DFT results

melt-quenched amorphous InGaZnO₄ (quench rate 270 K/ps), In atom (bonded to 5 O and 1 H; to 6 O without the defect; 2.35 Å from the defect) at an O vacancy holding two H (charge +2; as one H on metal and a hydroxyl; the missing O was bonded to 2 In and 1 Ga; nearest metals Ga at 1.8 Å, In at 2.4 Å, Zn at 2.9 Å, In at 3.0 Å and In at 3.7 Å) by r²SCAN (remark: such values missed their lab check, which had only other elements; a learned potential made the glass) => quadrupole coupling C_Q of ¹¹⁵In -320 MHz, field-gradient asymmetry η 0.55